[PET-OMat-S (machine-learned potential)] BiAuPd2 (110) (Fm-3m, No. 225), slab thickness = 7.0 Å: E_surf = 0.70 J/m^2
[PET-MAD-S 1.6 (machine-learned potential)] BeCs4P2 (11-20) (R-3m, No. 166), slab thickness = 9.0 Å: E_surf = 0.30 J/m^2
[HSE06] IrF4 (Fdd2), (100) surface, 14.0 Å film (remark: doubtful: it includes the strain energy of another functional's geometry): E_surf = 0.66 J/m^2
[WC] ordered Mg1.5Zn0.5In (110) (P4/mmm, No. 123), slab thickness = 4.4 Å (remark: doubtful: it includes the strain energy of another functional's geometry): E_surf = 0.80 J/m^2
[vdW-DF3-opt2] Hf6CN2 (P-31m), (11-20) surface, 5.6 Å film (remark: doubtful: it includes the strain energy of another functional's geometry): E_surf = 2.69 J/m^2
[r²SCAN] AuBi2Sb (R-3m), (10-10) surface, 11.2 Å film: E_surf = 0.46 J/m^2
[r2SCAN+SOC] WNbTa2C4 (110) (P4mm, No. 99), slab thickness = 8.8 Å (remark: doubtful: it includes the strain energy of another functional's geometry): E_surf = 1.52 J/m^2
[TM] HgP2 (P43212), (001) surface, 19.6 Å film (remark: doubtful: it includes the strain energy of another functional's geometry): E_surf = 0.37 J/m^2
[PBEsol] BiSn3Cu2Au2 (11-20) (P3m1, No. 156), slab thickness = 10.7 Å: E_surf = 0.79 J/m^2
[HSE06] platinum (Pt) (Fm-3m, No. 225), (110) facet, slab thickness = 9.7 Å (remark: doubtful: it includes the strain energy of another functional's geometry): E_surf = 1.91 J/m^2; vs measured: Pt (Fm-3m): mean surface energy 2.28 J/m² (at the melting point)
[PBEsol+D3(BJ)] InCuMg2S4 (100) (I-42m, No. 121), slab thickness = 8.4 Å (remark: doubtful: it includes the strain energy of another functional's geometry): E_surf = 1.44 J/m^2
[r2SCAN+D3(BJ)-ATM] ordered In0.4Al0.6P0.6As0.4 (100) (Imm2, No. 44), slab thickness = 8.1 Å: E_surf = 0.91 J/m^2